First-principles data

In5NiY3 (#157) by HISS => mean density of states in a window of roughly ±0.4 eV centred on EF 0.267 states/eV per atom
SnTe3 (#123), Bi substitutional on Sn (BiSn), sublattice concentration 1/8 by DFT (PBEsol) => mean density of states in a window of roughly ±0.4 eV centred on EF 0.466 states/eV per atom
Pt3Ni5Ge5Si3 (Cm), neutral Ge vacancy (site 2 of 4), 32-atom cell by hybrid DFT (HSE06) (remark: doubtful: the average over energy may be far from the value at the Fermi level itself, and can even change the other way) => mean density of states in a window of roughly ±0.4 eV centred on EF 0.232 states/eV per atom
GaY8Sb3Te4 (#166) by optB88-vdW => mean density of states in a window of roughly ±0.4 eV centred on EF 0.315 states/eV per atom
CuNiYMg (#216), neutral missing Ni atom (VNi), periodic cell with 32 atoms by DFT (r2SCAN) => mean density of states in a window of roughly ±0.4 eV centred on EF 0.642 states/eV per atom
RhFe4Ta (#216) by hybrid DFT (HSE06) => mean density of states in a window of roughly ±0.4 eV centred on EF 0.579 states/eV per atom, spin polarization ratio near the Fermi energy -39.60 %, highest spin magnetic moment among all atomic sites 2.882 μ_B
AuPd6Pt (#123) by hybrid DFT (HSE06) => mean density of states in a window of roughly ±0.4 eV centred on EF 1.105 states/eV per atom
Cu2Ti (#191) by hybrid DFT (HSE06) => mean density of states in a window of roughly ±0.4 eV centred on EF 0.568 states/eV per atom
Sn3In3Y10 (#189) by MS1 => mean density of states in a window of roughly ±0.4 eV centred on EF 0.787 states/eV per atom
IrTiGe (#190), Hf substitutional on Ti (HfTi), sublattice concentration 1/12 by rev-vdW-DF2 => mean density of states in a window of roughly ±0.4 eV centred on EF 0.445 states/eV per atom
Mo4TaSe10 (#1) by DFT (PBEsol) => mean density of states in a window of roughly ±0.4 eV centred on EF 0.362 states/eV per atom
Ag10Pd7Cu (#8), middle pair by DFT (r2SCAN) => mean density of states in a window of roughly ±0.4 eV centred on EF 0.326 states/eV per atom
beta-MnNi, Sn substitutional on Mn (SnMn), sublattice concentration 1/16 by DFT (r2SCAN) => mean density of states in a window of roughly ±0.4 eV centred on EF 0.516 states/eV per atom, spin polarization ratio near the Fermi energy -41.30 %, highest spin magnetic moment among all atomic sites 3.891 μ_B
InIrY2 (#123), neutral missing In atom (VIn), periodic cell with 32 atoms by DFT (r2SCAN) => mean density of states in a window of roughly ±0.4 eV centred on EF 0.520 states/eV per atom
NbTa2Hf3N6 (#156) by HSEsol => mean density of states in a window of roughly ±0.4 eV centred on EF 0.221 states/eV per atom
SnYMg2N (#123), neutral Mg-on-Sn antisite (MgSn), periodic cell with 30 atoms by HSEsol => mean density of states in a window of roughly ±0.4 eV centred on EF 0.138 states/eV per atom